According to harmonic transition-state theory on rev-vdW-DF2, the reaction of Ni(tmeda)Cl2* with AlH(CH3)2* to form Ni(tmeda)Cl* and AlH(CH3)2Cl* on Al/Ni-terminated NiAl(110) (tmeda: tetramethylethylenediamine) (remark: this method missed its lab check on barriers; only an estimate, as no saddle converged; further bonds break past the saddle) has a log10 k_fwd (s⁻¹ per site, unit coverages) at 200 °C of 7.8, a log10 k_fwd (s⁻¹ per site, unit coverages) at 300 °C of 8.4, a log10 k_fwd (s⁻¹ per site, unit coverages) at 400 °C of 8.9 and a common logarithm of the rate constant of the back reaction in s⁻¹ per site, at 300 °C and unit coverages of 4.2.

According to harmonic transition-state theory on optB88-vdW//rev-vdW-DF2, the reaction BH3* → BH2* + H* on Mo(110) (remark: the same calculation in rev-vdW-DF2 missed its lab check on barriers) has a 200 °C forward rate constant, log10(k/s⁻¹) of 9.8, a 300 °C forward rate constant, log10(k/s⁻¹) of 10.5, a 400 °C forward rate constant, log10(k/s⁻¹) of 11.0, a common logarithm of the rate constant of the back reaction in s⁻¹ per site, at 300 °C and unit coverages of 7.9 and a log10 of the reaction probability per gas-surface collision at 300 °C of 0.0.

According to harmonic transition-state theory on optB88-vdW//rev-vdW-DF2, the breakup of surface-bound CNH2 into adsorbed NH2 and a C adatom on the Si-terminated (011) face of IrSi (unit cell edges b < a < c) (remark: the same calculation in rev-vdW-DF2 missed its lab check on barriers) has a 200 °C forward rate constant, log10(k/s⁻¹) of -0.2, a 300 °C forward rate constant, log10(k/s⁻¹) of 2.1, a 400 °C forward rate constant, log10(k/s⁻¹) of 3.6 and a common logarithm of the rate constant of the back reaction in s⁻¹ per site, at 300 °C and unit coverages of 6.1.

According to harmonic transition-state theory on r2SCAN+rVV10//rev-vdW-DF2, the surface reaction NH2NH_ads → NHNH_ads + H_ads on Ru(0001) with 11.8 × 10¹⁴ cm⁻² of preadsorbed O (1.02 nm² surface supercell) (remark: the same calculation in rev-vdW-DF2 missed its lab check on clean surfaces' barriers) has a 200 °C forward rate constant, log10(k/s⁻¹) of -3.9, a 300 °C forward rate constant, log10(k/s⁻¹) of -1.0, a 400 °C forward rate constant, log10(k/s⁻¹) of 1.2 and a common logarithm of the rate constant of the back reaction in s⁻¹ per site, at 300 °C and unit coverages of 6.4.

According to harmonic transition-state theory on optB88-vdW//rev-vdW-DF2, scission of AlCl3F* into AlCl3* and F* on γ-TiAl(110) terminated by Al (remark: the same calculation in rev-vdW-DF2 missed its lab check on barriers) has a 200 °C forward rate constant, log10(k/s⁻¹) of 9.9, a 300 °C forward rate constant, log10(k/s⁻¹) of 10.5, a 400 °C forward rate constant, log10(k/s⁻¹) of 10.9 and a common logarithm of the rate constant of the back reaction in s⁻¹ per site, at 300 °C and unit coverages of 10.1.

According to harmonic transition-state theory on rev-vdW-DF2, the cyclo[C(CH2CH3)(SiI3)CHCHCHCH](ad) → C2H5C5H4(ad) + SiI3(ad) step on the mixed Ru/Si termination of CsCl-type RuSi(110) (remark: this method missed its lab check on barriers; a lower path, on which other bonds change too, may exist; only an estimate, as no saddle converged) has a 200 °C forward rate constant, log10(k/s⁻¹) of 7.0, a 300 °C forward rate constant, log10(k/s⁻¹) of 7.9, a 400 °C forward rate constant, log10(k/s⁻¹) of 8.5, a common logarithm of the rate constant of the back reaction in s⁻¹ per site, at 300 °C and unit coverages of -8.4 and a log10 of the reaction probability per gas-surface collision at 300 °C of 0.0.

At the harmonic transition-state theory on optB88-vdW//rev-vdW-DF2 level, the dissociation step *Al(CH3)ClI → *AlClI + *CH3 on the (111) facet of Al3Sc terminated by both Al and Sc (remark: the same calculation in rev-vdW-DF2 missed its lab check on barriers) shows a 200 °C forward rate constant, log10(k/s⁻¹) of 1.4, a 300 °C forward rate constant, log10(k/s⁻¹) of 3.3, a 400 °C forward rate constant, log10(k/s⁻¹) of 4.6, a common logarithm of the rate constant of the back reaction in s⁻¹ per site, at 300 °C and unit coverages of 7.8 and a log10 of the reaction probability per gas-surface collision at 300 °C of 0.0.

According to harmonic transition-state theory on rev-vdW-DF2, the splitting of surface-bound ZnCl into adsorbed zinc and chlorine atoms on Ir(111) (remark: this method missed its lab check on barriers) has a 200 °C forward rate constant, log10(k/s⁻¹) of 7.0, a 300 °C forward rate constant, log10(k/s⁻¹) of 7.9, a 400 °C forward rate constant, log10(k/s⁻¹) of 8.5 and a common logarithm of the rate constant of the back reaction in s⁻¹ per site, at 300 °C and unit coverages of 10.4.

According to harmonic transition-state theory on rev-vdW-DF2, the reaction RhCl(CO)* → RhCl* + CO* on Rh(111) precovered with 4.0 I per nm² (1.01 nm² cell) (remark: this method missed its lab check on clean surfaces' barriers; the barrier may be too high, as the path starts above the reactants' lowest state; the saddle has no imaginary mode on a rigid slab) has a 200 °C forward rate constant, log10(k/s⁻¹) of 5.7, a 300 °C forward rate constant, log10(k/s⁻¹) of 6.9, a 400 °C forward rate constant, log10(k/s⁻¹) of 7.7 and a common logarithm of the rate constant of the back reaction in s⁻¹ per site, at 300 °C and unit coverages of 8.1.

At the harmonic transition-state theory on RPBE//rev-vdW-DF2 level, Al(CH3)I2* → Al(CH3)I* + I* on the Al-terminated Al3Ta(110) surface shows a 200 °C forward rate constant, log10(k/s⁻¹) of 10.0, a 300 °C forward rate constant, log10(k/s⁻¹) of 10.5, a 400 °C forward rate constant, log10(k/s⁻¹) of 10.8, a common logarithm of the rate constant of the back reaction in s⁻¹ per site, at 300 °C and unit coverages of 11.1 and a log10 of the reaction probability per gas-surface collision at 300 °C of 0.0.

At the harmonic transition-state theory on RPBE//rev-vdW-DF2 level, the decomposition of chemisorbed or physisorbed CH3CH(CH2)CH2 to surface-bound CH3C(CH2)CH2 and H on Al/Ir-terminated IrAl(110) shows a 200 °C forward rate constant, log10(k/s⁻¹) of 3.6, a 300 °C forward rate constant, log10(k/s⁻¹) of 5.1, a 400 °C forward rate constant, log10(k/s⁻¹) of 6.1 and a common logarithm of the rate constant of the back reaction in s⁻¹ per site, at 300 °C and unit coverages of 0.1.

At the harmonic transition-state theory on rev-vdW-DF2 level, the reaction CHCHCCCH* → CHCHCCC* + H* on Ni/Si-terminated NiSi(111) (remark: this method missed its lab check on barriers) shows a 200 °C forward rate constant, log10(k/s⁻¹) of -6.2, a 300 °C forward rate constant, log10(k/s⁻¹) of -2.8, a 400 °C forward rate constant, log10(k/s⁻¹) of -0.3 and a common logarithm of the rate constant of the back reaction in s⁻¹ per site, at 300 °C and unit coverages of 1.2.